DFT results

Crystal & Symmetry & Method & Remark & Result \\
\hline
rhombohedral Ca-Pd-Au compound CaPd3Au2 & R-3m & AM05 & doubtful: it includes the strain energy of another functional's geometry & formation energy -0.34 eV/atom \\
Cd4SSe2Te & Amm2 & PET-OMat-S+D3(BJ) (machine-learned potential) & - & shear modulus (Hill average) 12.07 GPa; Young's modulus (Hill average) 33.39 GPa; Poisson's ratio (Hill average) 0.384 \\